Simulation summary

Calculations on AlHI adspecies on the Al termination of Ni2Al3(10-11) with r2SCAN+rVV10//rev-vdW-DF2 (remark: the same calculation in rev-vdW-DF2 missed its lab check) yield a formation energy from bulk Al and gaseous HI of -2.14 eV.
Calculations on an iron-on-yttrium substitution (Fe_Y) in rhombohedral YOF with HSE06 yield a nearest-neighbour distance d_NN of Fe (neighbour: O), charge 0 of 1.92 Å, a displacement of Fe from the lattice site in charge state 0 of 0.53 Å, a nearest-neighbour distance d_NN of Fe (neighbour: O), charge -1 of 2.00 Å, a displacement of Fe from the lattice site in charge state -1 of 0.40 Å, a nearest-neighbour distance d_NN of Fe (neighbour: O), charge -2 of 1.91 Å and a displacement of Fe from the lattice site in charge state -2 of 0.94 Å.
Calculations on the band of the antisymmetric Si-H stretch of SiH3 bonded to Si (2 modes per cell) at the reacting site after the step SiH3CH3(g) → SiH3* + CH3* (at the two atoms of one dimer (bare Si and bare Si)) on otherwise H-covered Si(001)-2×1 (2.4 nm² cell) with PBEsol (remark: not checked against measurements; the product may have lower forms) yield an out-of-plane IR intensity per cell of 1.9 km/mol.
Calculations on H3O⁺-assisted scission of the Hf–O bond of Hf(OH)3–OTi(OH)3, a cluster model of doped or mixed HfO2, by HF in aqueous solution (3 additional explicit water molecules, 1 M preassociated etchant, incoming ligand binds to the metal first) with ωB97M-V/SMD//B3LYP-D4 (remark: this method missed its lab check; the change with temperature is unreliable; the metal has fewer neighbors than in many solids, so may react far more easily than its film; the metal may hold too few waters; ωB97M-V's barriers on metals are below measured ones; forms with a further bridge, which can be much lower, were left out) yield a common logarithm of the transition-state theory (TST) rate per bond per second with 1 molar pre-associated etchant at 80 °C of 2.3.
With r2SCAN+rVV10, we obtain for the etch step *Mg + *OH + HF(g) + H2O(g) → *Mg-F + H2O(g) + H2O(g) (HF turning OH into H2O, with H2O as the proton's relay) on hydroxylated MgO(111) (13.1 bridging OH nm⁻²) (in-plane cell area of 0.91 nm²) (remark: not checked against measurements) a ΔE_ads of the co-adsorbed reactant pair (negative if favorable) of -1.32 eV and an E(separated products) − E(separated reactants) of -0.94 eV.
Calculations on an unsupported 6-cation-layer Hf0.5Zr0.5O2 (100) slab cleaved from the antipolar Pbca phase (indexing cell 10.0 × 5.2 × 5.1 Å, Hf–Zr alternating-plane order, faces terminated with 1 × (2 N in place of 3 O) each per 27 Å² cell) with r2SCAN+rVV10 (remark: not checked against measurements) yield a cation sublattice layer spacing L1–L2 (L1 at the face with the higher vacuum level E_vac) of 2.294 Å, a cation sublattice layer spacing L2–L3 (L1 at the face with the higher vacuum level E_vac) of 2.680 Å, a cation sublattice layer spacing L3–L4 (L1 at the face with the higher vacuum level E_vac) of 2.312 Å, a cation sublattice layer spacing L4–L5 (L1 at the face with the higher vacuum level E_vac) of 2.689 Å and a cation sublattice layer spacing L5–L6 (L1 at the face with the higher vacuum level E_vac) of 2.112 Å.
With r2SCAN on r2SCAN+rVV10 geometries, we obtain for a free-standing (0001) film of 6 cation layers cut from wurtzite (P63mc) ZnO (2×2 cell, with 1 × (NH2⁻ added on the positive face and H⁺ added on the negative face) per 36 Å² cell) (remark: not checked against measurements; unsure, as the film's gap is nearly or fully closed in r2SCAN+rVV10; sensitive to the arrangement of H) a vacuum level difference between the polar faces (positive minus negative) of -3.62 eV.
With r2SCAN, we obtain for a Si dangling bond (backed by three Si, a centre of the Pb family) near the interface of interface between SiO2 and Si(001) in model 3 (0.9 Å into the Si from interface 1, total charge 0, reaction: Si-H + NH3 → Si-NH2 + H2) (remark: one path at one site in one model; not checked against measurements) an E_a,fwd of 1.34 eV, a backward barrier of 1.15 eV and an energy of reaction (final minus initial state) of 0.19 eV.
With HSE06, we obtain for V_O with H and F added, near the amorphous Al2O3/amorphous InGaZnO4 interface (depth in a-Al2O3 = 5.1 Å, relative to interface 1) (remark: one site in one model; one charge is only metastable; this method missed its lab check) a Fermi level above the amorphous InGaZnO4 VBM at which charge states +2 and +1 have equal formation energy of 5.71 eV and a Fermi level above the amorphous InGaZnO4 VBM at which charge states +2 and 0 have equal formation energy of 3.57 eV.
Calculations on a single PtSe2 sheet on a polar monolayer Al2Se3 substrate of the α-In2Se3 structure type ((1×1)/(1×1) cell, lattice mismatch taken up by the polar layer, its dipole and fourfold-coordinated side facing PtSe2) with rev-vdW-DF2 (remark: not checked against measurements) yield a vacuum-aligned CBM of PtSe2 (vacuum reference below the polar layer) of -6.097 eV.
Calculations on the reaction Rh(EtCp)(cod)* → Rh(EtCp)* + cod* on Rh(111) precovered with 10.2 H per nm² (1.57 nm² cell, cod: 1,5-cyclooctadiene) with RPBE//rev-vdW-DF2 (remark: any barrier to entering the layer is left out; DFT didn't follow the whole path) yield a transition-state energy relative to the gas-phase reactant of 2.39 eV.
With r2SCAN+rVV10, we obtain for a parallel bilayer of GaSe-type AlSe on ZrS2 with its upper layer shifted 5/6 of the cell's long diagonal from AbC CaaC stacking (notation read upward, anions as capital letters, coherently strained to a shared lattice, AbC-AbbA at 1/3) (remark: not checked against measurements) an energy relative to AbC AbbA stacking of 44.01 meV per unit cell, a perpendicular distance between facing atomic planes of neighbouring layers of 3.524 Å and an electrostatic potential difference (vacuum above minus vacuum below) of 114.7 mV.
With r2SCAN ΔSCF on r2SCAN+rVV10 geometries, we obtain for a surface O atom (bonded to 2 Zr, and to Hf of the adsorbate; 0.1 Å below the adsorbate-free surface's top heavy atom; one of 2 alike) beside the adsorbed product of the step O-H* + O-Hf(NEtMe)3* → (O)2Hf(NEtMe)2* + HNEtMe (earlier: Hf(NEtMe)4 binds at O-H and loses NEtMe as HNEtMe) on hydroxylated monoclinic ZrO2(001), with 7.5 bridging OH per nm² (coverage 0.93 per nm²) (remark: its lab check passed, but had no case like this; the product may have lower forms) a binding energy E_b of the oxygen 1s level with respect to the vacuum level of the surface without adsorbates (calibrated to one measured line) of 534.82 eV, an O 1s core-level shift with respect to the substrate line of -0.20 eV, a ΔBE_initial(O 1s) vs. substrate peak of -0.32 eV and an O 1s XPS shift due to final-state effects, measured from the substrate's own peak of 0.12 eV.
Calculations on the reaction H2S(g) → SH* + H* (dissociative adsorption; SH goes to the Al atom and H to the As atom) at two bonded surface atoms (bare Al and bare As) on clean (110) surface of AlAs (simulation cell of area 1.36 nm²) with rev-vdW-DF2//r2SCAN+rVV10 (remark: not checked against measurements) yield a reactant adsorption energy (negative if bound) of -1.00 eV and an energy change on forming the product from the separated reactants of -1.16 eV.
With r2SCAN, we obtain for an O atom (bonded to 3 Ga; to 2 Ga without the defect; 3.37 Å from the defect) at an O vacancy (charge +2; the missing O was bonded to 3 Ga; nearest metals Ga at 1.6 Å, Ga at 2.0 Å, Ga at 2.1 Å, In at 2.9 Å and Ga at 3.6 Å) in In-Ga-O in the amorphous phase (In:Ga at. ratio 1:5) (remark: not checked against measurements; a learned potential made the glass; without the cell's charged background, about 0.2 eV higher per unit of positive charge; with the core hole its sign may differ) an initial-state O 1s core-level shift (CLS) from the mean O binding energy in the defect-free film of 0.28 eV and an initial-state ΔBE(O 1s) vs. the same atom without the defect of 0.95 eV.
Calculations on vacancy-mediated palladium diffusion in Os-Al compound OsAl (Pm-3m) (Al-substitutional, in a pair with V_Al, rich limits at Δμ_i = 0 or zero vacancy formation energy, whichever is reached first, without other compounds) with PBEsol on r2SCAN geometries (remark: the same calculation in r2SCAN missed its lab check; a lower, disordered structure isn't counted; an upper bound; diffusion in real samples may be far faster) yield a Q with thermal equilibrium vacancies (Os-rich limit) of 5.97 eV and a Q with thermal equilibrium vacancies (Al-rich limit) of 6.68 eV.
Calculations on the reactant-side complex (gas-phase ligand exchange, TiHF3 + AlH3 → TiH2F2 + AlH2F) (singlet state) with ωB97X-D3(BJ) yield a Ti–F distance (bond broken in the reaction) of 1.74 Å, a Mayer bond order of the Ti–F bond broken in the reaction of 1.02, an Al–H distance (bond broken in the reaction) of 1.73 Å, a Mayer bond order of the Al–H bond broken in the reaction of 0.43, a Ti–H distance (bond formed in the reaction) of 1.82 Å and a MBO of the Ti–H bond that forms in the reaction of 0.51.
With harmonic transition-state theory on r2SCAN+rVV10//rev-vdW-DF2, we obtain for the reaction Ru(C6H6)(chd)* → Ru(chd)* + C6H6* on Al-terminated RuAl(100) precovered with 16.1 H per nm² (1.61 nm² cell, chd: 1,3-cyclohexadiene) (remark: the same calculation in rev-vdW-DF2 missed its lab check on clean surfaces' barriers; any barrier to entering the layer is left out; DFT didn't follow the whole path; may be too fast, as any rise to the separated fragments isn't counted) a log10 of the reactive uptake coefficient at 300 °C, excluding site blocking by the layer of 0.0.
Calculations on *NH3 → *NH2 + *H on C6H6*-precovered Mo(321), 1.2 C6H6* nm⁻² (A = 1.67 nm²) with RPBE//rev-vdW-DF2 (remark: not checked against measurements) yield an energy of reaction with all species adsorbed separately of -1.35 eV.
Calculations on the band of the C-H stretch of CH bonded to two C (one mode per cell) at the reacting site after the step RuCp2 → Ru(C5H5)* + C5H5* on clean (111) surface of copper (simulation cell of 0.9 nm²) with PBEsol (remark: the product may have lower forms) yield an average interatomic distance in the bonds that stretch of 1.100 Å.
With HSE06 on r2SCAN geometries, we obtain for an O atom (bonded to 2 Ga and 1 Zn at 1.83 to 1.97 Å) in a-InGaZnO (In:Ga:Zn = 1:2:1) (melt-quench model no. 5, without defects) (remark: such values missed their lab check; a learned potential made the glass) a NQCC C_Q for ¹⁷O of 5.55 MHz.
Calculations on Ga on Al's site next to Hf on Al's site in wurtzite AlN (P63mc) (charge 0, spin 1/2, about C1 symmetry, nucleus: Al with 4 N at 1.87 to 1.89 Å, 3.27 Å from the atom with the most spin) with r2SCAN on HSE06 geometries (remark: the isotropic part lacks core polarization) yield an isotropic hyperfine parameter a for ²⁷Al of 34.7 MHz and a b(²⁷Al) = (A_∥ − A_iso)/2 of 1.55 MHz.
Calculations on an O atom (bonded to 2 Zn at 1.92 to 1.97 Å and 2 In at 2.13 to 2.35 Å; 5.0 Å from the defect's centre; 2.9 Å into the amorphous InGaZn4O7 from the interface) at an O vacancy (charge 0; 0.6 Å into the amorphous InGaZn4O7 from the interface) in a stack of non-crystalline HfO2 layer over a non-crystalline InGaZn4O7 underlayer with HSE06 ΔSCF (remark: atoms' shifts narrowly missed their lab check; one small model of the interface) yield a core-level shift (CLS) of O 1s from its mean binding energy inside the pristine (defect-free) amorphous InGaZn4O7 of -0.51 eV.
With r2SCAN with half a core hole, we obtain for an O atom (neighbours Ga at 1.84 Å (which has 4 O), Ga at 1.86 Å (5 O), Zn at 1.92 Å (5 O)) in amorphous In-Ga-Zn oxide (In:Ga:Zn = 2:3:1) (defect-free, quenched sample 2, 1 eV broadening, energy scale calibrated to ZnO's measured peak) (remark: such values missed their lab check; a learned potential made the glass) a leading-edge position of the O K-edge XAS at σ_abs = 0.25 Mb of 532.89 eV, a center of gravity of the O K-edge absorption from 528 to 548 eV of 539.34 eV, a 1st peak energy in O K-XANES (of 2 peaks) of 535.2 eV and a photon energy of O K-edge absorption peak 2 of 2 of 540.0 eV.
With r2SCAN, we obtain for an In atom (bonded to 6 O; 3.97 Å from the defect) at interstitial H (charge -1; as H on metal; nearest metals In at 1.8 Å, In at 1.9 Å, In at 2.9 Å, In at 3.0 Å and Ga at 3.7 Å) in amorphous In-Ga oxide (In:Ga = 2:1) (remark: not checked against measurements; a learned potential made the glass; usually not the lowest form at this charge; without the cell's charged background, about 0.2 eV higher per unit of positive charge; with the core hole its sign may differ) an initial-state In 1s core-level shift (CLS) from the mean In binding energy in the defect-free film of -0.09 eV and an initial-state ΔBE(In 1s) vs. the same atom without the defect of -0.45 eV.
Calculations on a selenium-on-nitrogen substitution (Se_N) in cubic BN with DD-RSH-CAM (remark: this charge state isn't settled) yield a nearest-neighbour distance d_NN of Se (neighbour: B), charge +1 of 1.84 Å, a displacement of Se from the lattice site in charge state +1 of 0.00 Å, a nearest-neighbour distance d_NN of Se (neighbour: B), charge 0 of 1.85 Å and a displacement of Se from the lattice site in charge state 0 of 0.00 Å.
Calculations on an O atom (bonded to 4 In; 2.84 Å from the defect) at interstitial H (charge -1; as H on metal; nearest metals In at 1.8 Å, In at 2.2 Å, In at 2.8 Å, Ga at 3.6 Å and In at 3.6 Å) in a-InGaZnO (In:Ga:Zn = 3:1:1) with r2SCAN (remark: not checked against measurements; a learned potential made the glass; the structure isn't a minimum in HSE06; usually not the lowest form at this charge; includes a lasting rearrangement of the glass; without the cell's charged background, about 0.2 eV higher per unit of positive charge; with the core hole its sign may differ) yield an initial-state O 1s core-level shift (CLS) from the mean O binding energy in the defect-free film of 0.34 eV and an initial-state ΔBE(O 1s) vs. the same atom without the defect of 0.22 eV.
Calculations on Al(N(CH3)2)Cl2 adsorbed on Al/Cu-terminated η2-CuAl(001) (axes b < c < a) with rev-vdW-DF2 yield a shortest Al-Cu distance (adsorbate Al, surface Cu) of 2.36 Å, a shortest Al-Al bond length at the adsorbate/surface interface of 2.86 Å, a shortest N-Al distance (adsorbate N, surface Al) of 2.02 Å, a shortest Cl-Al distance (adsorbate Cl, surface Al) of 2.40 Å, an internal Al-N bond length of the adsorbate of 1.98 Å and a longest C-N bond length in the adsorbate of 1.49 Å.
With rev-vdW-DF2, we obtain for the reaction Ru(dmbd)(CO)3(g) + 2 CH3CH2OH(g) → Ru(s) + 2 CH3CHO(g) + 2 CH3CCH(g) + 3 HCHO(g) (dmbd: 2,3-dimethylbutadiene) (remark: this method missed its lab check, putting depositions too far uphill) a reaction energy (electronic) of 7.24 eV, a reaction Gibbs energy at 200 °C with all gaseous species at partial pressures of 1 bar of 3.55 eV, a reaction Gibbs energy at 300 °C with all gaseous species at partial pressures of 1 bar of 2.90 eV and a reaction Gibbs energy at 400 °C with all gaseous species at partial pressures of 1 bar of 2.26 eV.
With r2SCAN+rVV10, we obtain for an antiparallel bilayer of GaSe-type GaTe in AbbA CbbC stacking (anion positions in capital letters, lowest atomic plane first) (remark: not checked against measurements) a calculated VBM–CBM gap of 1.29 eV.
With RPBE//rev-vdW-DF2, we obtain for the splitting of surface-bound N2H4 into surface-bound NH2NH and H on the iridium (211) surface already carrying 1.6 ethylcyclopentadienyl ligands per square nanometer (A = 1.82 nm²) (remark: the clean surface's cell may differ in width) a ΔΔE_TS (covered − clean, each vs. gas phase) of 0.42 eV.
With G0W0@ωB97X-D3(BJ)//ωB97X-D3(BJ), we obtain for gaseous MoO2Cl2(NHMe2) (name: dichloro(dimethylamine)dioxomolybdenum) (remark: not checked against measurements) a binding energy of occupied level 13, counted from the highest, with levels of like energy grouped of 14.9 eV, a binding energy of occupied level 14, counted from the highest, with levels of like energy grouped of 15.0 eV, a binding energy of occupied level 15, counted from the highest, with levels of like energy grouped of 16.5 eV, a binding energy of occupied level 16, counted from the highest, with levels of like energy grouped of 17.2 eV, a binding energy of occupied level 17, counted from the highest, with levels of like energy grouped of 18.3 eV and a binding energy of occupied level 18, counted from the highest, with levels of like energy grouped of 22.4 eV.